First-principles data

Sr2BiSbO6 in C2/m / DFT-r2SCAN / mean electron effective mass 0.45 m_e
TlMoBr$_6$ (thallium molybdenum bromide) in #2 / r2SCAN+U+rVV10 / mean electron effective mass 1.00 m_e
C$_{18}$H$_{34}$Ge$_4$S$_2$ in #2 / r2SCAN+rVV10 / mean electron effective mass 5.50 m_e
BaTaF7 in #14 / DFT-r2SCAN / mean electron effective mass 38.00 m_e
Zn$_2$P$_2$S$_6$ in #12 / r2SCAN+rVV10 / mean electron effective mass 0.35 m_e
C12H16Cl2O2 in P21/c / r2SCAN+rVV10 / mean electron effective mass 9.00 m_e
half-Heusler CePdBi / r2SCAN+rVV10 / mean electron effective mass 0.75 m_e
Ag$_9$BS$_6$ in #1 / DFT-r2SCAN / mean electron effective mass 0.18 m_e
C$_8$H$_7$N$_3$O in #14 / r2SCAN+rVV10 / mean electron effective mass 9.70 m_e
NaInAs (sodium indium arsenide) in #12 / r2SCAN+rVV10 / mean electron effective mass 0.18 m_e
AgCrTiS4 in P2/m / DFT-r2SCAN / mean electron effective mass 0.63 m_e
NaCaVO4 in Cmcm / DFT-r2SCAN / mean electron effective mass 2.60 m_e
Ca$_5$MgCl$_{12}$ (calcium magnesium chloride) in #12 / r2SCAN+rVV10 / mean electron effective mass 1.40 m_e
Ba$_2$LaV$_3$O$_{11}$ (barium lanthanum vanadium oxide) in #14 / DFT-r2SCAN / mean electron effective mass 6.40 m_e
BaCaVF$_6$ (barium calcium vanadium fluoride) in #163 / r2SCAN+U / mean electron effective mass 0.57 m_e
La$_3$YS$_6$ (lanthanum yttrium sulfide) in #148 / r2SCAN+rVV10 / mean electron effective mass 2.80 m_e
FrAgPuS$_3$ (francium silver plutonium sulfide) in #63 / r2SCAN+rVV10 / mean electron effective mass 7.60 m_e
NaTl2HoI6 in R3 / r2SCAN+rVV10 / mean electron effective mass 1.80 m_e
C7H12INO in P-1 / r2SCAN+rVV10 / mean electron effective mass 7.40 m_e
monoclinic Rb$_2$KInF$_6$ / DFT-r2SCAN / mean electron effective mass 0.59 m_e
NpCl$_5$ (neptunium chloride) in #87 / r2SCAN+rVV10 / mean electron effective mass 29.00 m_e
C$_4$H$_{18}$B$_2$P$_2$ in #14 / r2SCAN+rVV10 / mean electron effective mass 1.40 m_e
Sn$_3$Se$_2$Cl$_2$ in #12 / r2SCAN+rVV10 / mean electron effective mass 0.23 m_e
KCu$_2$P (potassium copper phosphide) in #141 / DFT-r2SCAN / mean electron effective mass 0.23 m_e
PtGeS$_4$ in #12 / r2SCAN+rVV10 / mean electron effective mass 0.64 m_e
Na$_2$ThSnSe$_4$ (sodium thorium tin selenide) in #10 / r2SCAN+rVV10 / mean electron effective mass 0.96 m_e
TlNiCrCl$_6$ (thallium nickel chromium chloride) in #149 / r2SCAN+U+rVV10 / mean electron effective mass 11.00 m_e
Ca2SnVO6 in P21/c / r2SCAN+U / mean electron effective mass 6.30 m_e
NaSnO(AsO4) in C2/c / DFT-r2SCAN / mean electron effective mass 0.39 m_e
Sr$_2$LaF$_8$ (strontium lanthanum fluoride) in #71 / DFT-r2SCAN / mean electron effective mass 5.90 m_e
orthorhombic perovskite MgTiO$_3$ / DFT-r2SCAN / mean electron effective mass 1.20 m_e
C7H7IO in Pca21 / r2SCAN+rVV10 / mean electron effective mass 3.90 m_e